Computed values

Task: estimate the rev-vdW-DF2 result for NbP (niobium monophosphide) in #194.
Answer: cell volume per atom 19.4 Å³/atom